DFT results

AlN, Ca replacing Al, charge +1, spin 1, about Cs symmetry, nucleus: N with 3 Al at 1.91 to 1.94 Å and 1 Ca at 2.23 Å, with the most spin, mean of 2 alike
functional: DFT-HSE06
¹⁴N principal hyperfine coupling constant (smallest in magnitude): -6.64 MHz
intermediate-magnitude principal value of the ¹⁴N hyperfine tensor: -6.67 MHz
largest-magnitude principal value of the ¹⁴N hyperfine tensor: 46.9 MHz
core spin-polarisation contribution to the ¹⁴N Fermi contact term: -17.7 MHz